DFT results

GeSi3O8 (space group Immm, no. 71) / r2SCAN / theoretical smallest direct gap: 4.851 eV